Simulation summary

Within HSE, monoclinic Ge2HfO8Ti [P2/c] ((2,2) superlattice) is found to have a median photon energy hν for optical transitions of 9.665 eV. Within PET-OMAD-S (machine-learned potential), cubic CdInZr6 [Pm-3] ((1,1) superlattice) is found to have a Debye temperature derived from elastic moduli of 271.9 K. Within HSE, HfTiFe3As2 [R3m] (2 + 2 superlattice) is found to have a calculated E_gap of 1.55 eV. Within PET-OMat-S (machine-learned potential), tetragonal CaP2Rb2Sr [P-4m2] is found to have a Hill shear modulus of 9.27 GPa, a modulus of elasticity (Hill average) of 24.24 GPa, an elastic constant C11 of 40.49 GPa, an elastic constant C12 of 7.45 GPa, an elastic constant C13 of 14.19 GPa and an elastic constant C33 of 36.46 GPa. rhombohedral Ag2GaRuSc4 [R-3m] was studied in SevenNet-0 (machine-learned potential), where its ΔHf equals -0.49 eV per atom. cubic CMgZn [F-43m] ((1,1) superlattice) was studied in LDA, where its me* equals 0.32 m0. Within r²SCAN, ZnSnAsP [P-4] (2 + 2 superlattice) is found to have a ΔHf of -0.26 eV per atom. Within PET-OMat-S (machine-learned potential), tetragonal Au3HfRhTi [P4mm] ((2,2) superlattice) is found to have a volume per atom of 17.3 Å³/atom. Within r²SCAN, Ba2AgAuIn [Pmmn] (2 + 2 superlattice) is found to have a mean bond length at the Au site for 10-fold coordination of 3.311 Å. Within TASK, tetragonal CoGe2MoNiPd [P4mm] ((2,2) superlattice) (remark: doubtful: the average over energy may be far from the value at the Fermi level itself, and can even change the other way) is found to have a near-Fermi-level density of states (DOS, window half-width ≈ 0.4 eV) of 0.788 states/eV per atom. Within RPA@r2SCAN, tetragonal LaN2W [P4/mmm] is found to have a ΔHf of -1.02 eV per atom. monoclinic Nb2PtV2 [P2/c] ((2,2) superlattice) was studied in r²SCAN, where its ΔHf equals -0.23 eV per atom. Within GGA-PBEsol, cubic SiZn2 [Fm-3m] is found to have a highest zone-center phonon frequency of the computed cell of 250.3 cm^-1, a Poisson's ratio (Voigt–Reuss–Hill average) of 0.367, an aggregate compressional wave velocity VP of 4.649 km/s, a transverse wave speed cT in a polycrystalline solid of 2.128 km/s and a Debye temperature derived from elastic moduli of 281.0 K. trigonal Te4VZr [P-3m1] ((2,2) superlattice) was studied in BEEF-vdW, where its volume per atom equals 29.3 Å³/atom. rhombohedral As2Au3CsKRb [R-3m] ((2,2) superlattice) was studied in r²SCAN, where its me* equals 0.30 m0. Within EV93, Mg2ZnAs2 [P3m1] is found to have a strong-absorption onset (α = 10 μm⁻¹) of 1.994 eV, a reflectance at 589 nm of 41.34 %, a n(589 nm) of 4.495, an optical constant k at λ = 589 nm of 0.673, a n(193 nm) of 0.972 and an optical constant k at λ = 193 nm of 2.499.